Simulation summary

compound, system, theory, remark, QTAIM charge of the molecule [e], bond distance within the molecule [Å], maximum displacement d_max of any glass atom [Å], ΔE_strain of the amorphous host [eV]
densified amorphous SiO2, "one Cl2 molecule, at one cell's bottleneck, in a ring of 9 Si and 9 O atoms, centred 1.96 Å from the nearest atom of the undisturbed glass, closest contact Cl to O 2.59 Å, at the transition state", r2SCAN+rVV10, "the glass is a bond-switching model; for the intact gas, which may also react with the glass", 0.01, 1.966, 0.68, 1.36